DFT results

formula & space group & theory & result \\
\hline
orthorhombic ZnFe₂Sc₆ & Immm & r2SCAN meta-GGA & mean Bader effective charge Q_B of Sc 1.12 e; mean Bader effective charge Q_B of Fe -2.20 e; mean Bader effective charge Q_B of Zn -2.34 e \\
monoclinic C₆H₁₄Cl₂CuN₆O₄ & P2₁/c & r²SCAN+rVV10 & mean Bader effective charge Q_B of Cu 1.09 e; mean Bader effective charge Q_B of C 1.31 e; mean Bader effective charge Q_B of O -1.25 e; mean Bader effective charge Q_B of N -1.32 e; mean Bader effective charge Q_B of H 0.37 e; mean Bader effective charge Q_B of Cl -0.64 e \\